r2SCAN+rVV10 gives the reaction O-H* + MoO2Br2 → O-MoO2Br* + HBr on β-Si3N4(0001) with 6.0 OH/nm² and 6.0 NH/nm² (in-plane cell area 1.50 nm²) (remark: not checked against measurements; the slab has a lower form) a reaction energy to the adsorbed products, relative to the separated reactants of -0.14 eV, an E(separated products) − E(separated reactants) of 0.11 eV and a product desorption energy of 0.25 eV.
DFT-PBEsol predicts that O diffusion along the coincidence interface of Rh(111) with Ti-terminated TiN(111) (matched at 16:13 surface cells, rotated by 13.9°, TiN strained by -0.4% and -0.4%) (remark: the same calculation in r2SCAN missed its lab check; an idealized interface) has an activation energy for diffusion along [-101] (including any defect formation energy) of 1.29 eV, an activation energy for diffusion along [1-21] (including any defect formation energy) of 1.29 eV, a minimum activation energy over directions, referenced to bulk diffusion of -0.19 eV and an activation energy in the easiest direction minus the bulk value, plus the segregation energy of -3.10 eV.
DFT (r2SCAN) gives Ca on Al's site in alpha-Al2O3 in R-3c (net spin 1 μB at charge 0 and 0 μB at charge -1) (remark: such energies were too low in their lab check) an Eem for electron capture at q = 0 (vertical, if radiative) of 5.80 eV and a vertical excitation energy from the VBM to the defect level, initial charge state 0 of 1.35 eV.
optB88-vdW//r2SCAN+rVV10 gives the reaction MoO2Cl2 → MoO2Cl2* (between the inhibitors) at a full inhibitor layer of butyltrihydroxysilane (bound by Si(nBu)(OH)3 → SiC4H11O3* + ½ H2; 5.6 per nm²), less one molecule per cell, on TiN (100), bare (in-plane cell area 1.78 nm²) (remark: not checked against measurements; the top may be a constrained point on the way into the layer) a TS energy relative to separated reactants of -0.42 eV and a barrier height measured from the adsorbed state of 0.62 eV.
r2SCAN+rVV10 gives a gain peak (mostly the symmetric stretch of H bonded to B and Si) in the infrared difference spectrum (after less before, reacting groups only, field normal to the surface, 20 cm-1 line width) of the step B2H6(g) → BH3* + BH3(g) (at the two atoms of one dimer (bare Si and bare Si)) on Si(001)-2×1 with all other surface sites capped by H (2.4 nm² per periodic cell) (remark: not checked against measurements; this method's intensities are noisy on Si and Ge, and weak ones by twofold or more; the product may have lower forms) a per-cell gain in infrared absorption intensity, given as that of one equally tall line of 4.3 km/mol.
transition-state theory on ωB97M-V//r2SCAN+rVV10 predicts that the reaction O-[C6H15Si]* + HfCl4 → O-HfCl3* + [C6H15Si]Cl at a full inhibitor layer of butyl(dimethylamino)dimethylsilane (bound by SiMe2(nBu)(NMe2) + H* → SiC6H15* + C2H7N; 2.1 per nm²) on amorphous SiO2 with 4.1 OH per nm² (1.45 nm² cell, gas at 10 Pa) (remark: not checked against measurements; one patch of a glass that a learned potential made; the slab has a lower form; with estimated vibrations) has a decadic logarithm of the rate coefficient in s⁻¹ for reaction out of the adsorbed state at 250 °C of -6.4.
transition-state theory on rev-vdW-DF2//r2SCAN+rVV10 predicts that HfCl4 adsorbed on a full inhibitor layer of 1-octanethiol (bound by OctSH → C8H17S* + ½ H2; 6.1 per nm²), less one molecule per cell, on bare Cu(111) (1.48 nm² cell, gas at 10 Pa) (remark: not checked against measurements; with estimated vibrations) has a log₁₀ of the equilibrium fractional surface coverage of the undissociated molecule at 250 °C, reactions excluded of -8.6.
rev-vdW-DF2 gives CHNH2 adsorbed on Al/Ni-terminated NiAl(110) a shortest C–Ni bond length between adsorbate and surface of 1.97 Å, a shortest C–Al bond length between adsorbate and surface of 2.01 Å, a shortest N–Al bond length between adsorbate and surface of 2.00 Å, an intra-adsorbate C–H bond length of 1.10 Å, an intra-adsorbate C–N bond length of 1.51 Å and an intra-adsorbate N–H bond length of 1.03 Å.
ωB97M-V//ωB97X-D3(BJ) gives gaseous Mn(CO)4 (name: tetracarbonylmanganese) (remark: a ground state's spin is unsure) a ΔE_relax (cation, neutral geometry → cation geometry) of -0.57 eV and an E(anion, optimized) − E(anion, neutral geometry) of -0.50 eV.
optB86b-vdW on r2SCAN geometries predicts that dissolved Ni in CoSi2 in Fm-3m (rich limits set by the pure elements or spontaneous vacancies, ignoring other compounds) (remark: not checked against measurements) has a Co-rich equilibrium activation enthalpy of interstitial diffusion, with its most stable site as the zero of energy of 2.74 eV and a Si-rich equilibrium activation enthalpy of interstitial diffusion, with its most stable site as the zero of energy of 3.40 eV.
rev-vdW-DF2//r2SCAN+rVV10 predicts that the etch step *Ru + *Cl → RuCl(g) (the Ru is an adatom, and takes Cl from the terrace) on Ru(0001) + 1.0 Cl nm⁻² (terrace) (1.01 nm² slab cell) (remark: not checked against measurements; the open-shell product is less sure) has an effective barrier including desorption, defined as the largest rise from any state to a later state of 5.91 eV.
r2SCAN + SOC predicts that Heusler MgNi2Sn (r2SCAN-relaxed structure) has a resistivity–mean free path product, constant-λ approximation of 8.24 ×10⁻¹⁶ Ω m².
rev-vdW-DF2//r2SCAN+rVV10 gives the reaction Si2H6(g) → Si2H5* + H* (dissociative adsorption) at the two atoms of one dimer (bare Ge and bare Ge) on otherwise H-covered Ge(001)-2×1 (2.56 nm² cell) (remark: not checked against measurements) a precursor-state adsorption energy before reaction (negative = bound) of -0.44 eV and an energy of reaction, from isolated reactants to product of -1.40 eV.
DFT (r2SCAN) predicts that ZrO2:Ca (Pca2₁, 3.12% cation-site substitution, 1.56% of O sites vacant for charge balance) ((111) film, +2% biaxial strain, Zr31CaO63 SQS cell, homogeneous polarization switching with polar and spacer layers interchanged) (remark: not checked against measurements) has a polarization reversal barrier of 26.0 meV per formula unit, a relative energy of the reversed state (initial state = 0, dopants not redistributed) of 10.9 meV per formula unit and a spontaneous polarisation along c, taken as half the switched charge of 41.7 μC/cm2.
B3LYP-D4/C-PCM predicts that the second transition state in the aqueous cleavage of the Si-O bond of SiF3-OSi(OH)3 (a cluster model of SiO2) by HF2⁻ with NH4⁺ (3 further explicit waters, etchant at 1 mol/L, its parts already together, associative path; at this point: Si-F forms and H transfer) has a distance between the central Si and the leaving O of 1.702 Å, a magnitude of the imaginary wavenumber of 114 cm-1, a forming Si–F bond distance of 2.564 Å and a forming bond–leaving group bond angle of 78 deg.
In experiments on Cu3N (Pm-3m), the formation enthalpy is 17.78 kcal/mol (298 K). r2SCAN+rVV10//rev-vdW-DF2 gives Cu3N in Pm-3m (remark: not checked against measurements) an E_f of 0.2 eV per atom.
DFT-PBEsol gives W→Ru substitution (W in place of Ru) at the Σ3 (111)[1-10] symmetric tilt GB in CsCl-structure RuAl (solute concentration at the boundary of 1 atom/0.62 nm²) (remark: not checked against measurements) a min E_seg vs. substitutional solute in bulk RuAl (E_seg < 0: segregation favored) of -0.80 eV.
rev-vdW-DF2//r2SCAN+rVV10 predicts that the reaction AlI* + 2 F* → Al vacancy + AlF2I(g) at a top Al atom (originally bonded to 5 F) on amorphous-state AlF3 (1.39 nm² slab cell) (remark: not checked against measurements; one site of one small amorphous model) has an energy to desorb the etch product of 3.53 eV.
r2SCAN+rVV10 gives rock salt GaN with Sc on 25% of the cation sites (stress-free, one quasi-random Ga36Sc12N48 cell) a unit-cell parameter a of 4.289 Å.
DFT (r2SCAN) predicts that an O atom (bonded to 1 In and 3 Zn; 2.77 Å from the defect) at interstitial H (charge -1; as a hydroxyl; nearest metals Zn at 2.3 Å, Zn at 2.4 Å, In at 2.7 Å, Zn at 2.7 Å and Zn at 2.8 Å) in amorphous In-Zn mixed oxide with a molar In-to-Zn ratio of 1:3 (remark: not checked against measurements; a learned potential made the glass; it may ionize in a larger cell; metals trap two of the electrons, and in HSE06 such forms are almost never as stable as charge +1; without the cell's charged background, about 0.2 eV higher per unit of positive charge; with the core hole its sign may differ) has an initial-state O 1s core-level binding energy shift relative to the O average in the defect-free film of -0.34 eV and a ΔEB(O 1s, initial state) with respect to the same site in the defect-free cell of -0.32 eV.
HSE06//r2SCAN+rVV10 predicts that the removal of one surface atom as Si(g) on 4H-SiC(0001), with one OH on each top Si atom (0.98 nm² slab cell) (remark: not checked against measurements; an upper bound; on the hexagonally stacked one of this polytype's two terraces) has a removal energy of the most easily removed site found, with surface species providing any ligands of 11.65 eV.
DFT-PBEsol predicts that wurtzite ZnO with 4.17% Na and 4.17% B on the cation sublattice (cell and ions relaxed to zero stress, single Zn44Na2B2O48 SQS cell) (remark: not checked against measurements) has an electromechanical coupling coefficient k_t² of 6.4 %.
ωB97X-D3(BJ) gives gaseous Au(PMe3)⁺ (singlet, cation of: (trimethylphosphine)gold) a zero-point energy correction of 3.155 eV.
r2SCAN+rVV10 gives the reaction Hf(NMe2)4 → Hf(NMe2)3* + NMe2* (Hf(NMe2)4 = tetrakis(dimethylamido)hafnium) at a full inhibitor layer of acetylacetone (enol) (bound by Hacac → C5H7O2* + ½ H2; 3.3 per nm²), less one molecule per cell, on clean Mo(110) surface (in-plane cell area 1.54 nm²) (remark: an unconfirmed saddle) a transition-state Hf–N distance (reacting atoms) of 2.75 Å, a transition-state Hf–Mo distance (reacting atoms) of 4.19 Å and a transition-state N–Mo distance (reacting atoms) of 2.57 Å.